Calculated properties

Q: What does r²SCAN give for W3Mo (No. 139)?
A: The formation energy from the elements is 0.00 eV per atom.

Q: What does r²SCAN give for NiB4 (No. 166)?
A: The dNN(B–B) is 1.68 Å and the Ni–B nearest-neighbor distance is 2.07 Å.